Computed values

α-Si3N4 in P31c by DFT (r2SCAN) → fixed-lattice dE_VBM/dT at 300 K 0.17 meV/K, VBM ZPR (fixed lattice) 289 meV, fixed-lattice ΔE_VBM(300 K) 313 meV
Pb₃ZrTi₂O₉ in Cm, #8 by DFT (r2SCAN) → fixed-lattice dE_VBM/dT at 300 K 0.32 meV/K, VBM ZPR (fixed lattice) 135 meV, fixed-lattice ΔE_VBM(300 K) 196 meV
beta-SiB₃ by DFT (r2SCAN) → CBM shift per unit temperature at 300 K excluding lattice expansion -0.08 meV/K, zero-point renormalization of the conduction band minimum at fixed lattice parameters -36 meV, phonon-induced CBM shift at T = 300 K in a fixed cell -49 meV
ordered Cd₀.₈₇₅Zn₀.₁₂₅Te in F-43m, #216 by DFT (r2SCAN) → fixed-lattice dE_VBM/dT at 300 K 0.14 meV/K, VBM ZPR (fixed lattice) 22 meV, fixed-lattice ΔE_VBM(300 K) 55 meV